First-principles data

| crystal | symmetry | system | theory | result |
|---|---|---|---|---|
| tetragonal CaCoSi | P4/nmm, No. 129 | - | PBEsol+SOC | density of electronic states g(E) within roughly 0.4 eV on either side of the Fermi level 0.634 states/eV per atom |
| CoNiSi2 | Pmm2 | 1 + 1 superlattice | AM05 | density of electronic states g(E) within roughly 0.4 eV on either side of the Fermi level 0.447 states/eV per atom; spin polarisation near the Fermi level -9.41 %; highest spin magnetic moment among all atomic sites 0.224 μ_B |